DFT results

initially clean monoclinic WO<sub>3</sub>(001) with 5.5 HBr per nm² adsorbed, 1.08 nm² surface cell; r2SCAN+rVV10; shift of the vacuum level from the unmodified surface (against the potential deep in the slab) -0.19 eV